- I3Sr2 (P6_3mc, #186): r²SCAN+rVV10 enthalpy of formation -1.74 eV per atom
- MnNRh (P4/mmm, #123): r2SCAN cell volume per atom 11.0 Å^3/atom